| formula | space group | method | result |
|---|---|---|---|
| NaO9P3Pb | P-1, no. 2 | r2SCAN | effective mass mn* for electrons 16° away from the c axis 1.1 mₑ; me* (14° from a*) 2.1 mₑ; electron effective mass at 16° from the normal to the ac plane 4.6 mₑ |
| Cs2HfLi2S4 | C2/m, no. 12 | r2SCAN | me*[010] 0.25 mₑ; c-axis electron effective mass 0.93 mₑ |
| CaK2Se4Sn | I-42m, no. 121 | r2SCAN+rVV10 | electron effective mass in the ab plane 0.46 mₑ; c-axis electron effective mass 0.35 mₑ |
| C16H16Cl2N2O3 | P-1, no. 2 | r2SCAN+rVV10 | effective electron mass along a direction 7° from [010] 25 mₑ |
| CsO4PtRb2 | Immm, no. 71 | r2SCAN | me*[010] 9.9 mₑ; c-axis electron effective mass 48 mₑ |
| Dion–Jacobson layered perovskite Ca2O10RbTa3 | - | r2SCAN | electron effective mass in the ab plane 0.30 mₑ |
| Cs2Cu2Se4Ti | P42/mcm, no. 132 | r2SCAN+rVV10 | electron effective mass in the ab plane 0.83 mₑ; c-axis electron effective mass 1.9 mₑ |
| AlCa3Na3P4 | P63mc, no. 186 | r2SCAN | electron effective mass in the ab plane 0.46 mₑ; c-axis electron effective mass 0.56 mₑ |